bare W(100), one impact of a neutral 15 eV He atom, incident along the normal, on a line that passes 1.87 Å from W at the top and 1.94 Å from W at the top, slab at 0 K by r2SCAN molecular dynamics (remark: one trajectory, not a mean) → greatest depth of the He (below the host's highest atom, negative above it) 0.41 Å, closest approach of the projectile to any W atom 1.15 Å, greatest recoil energy of any of the slab's W atoms 0.98 eV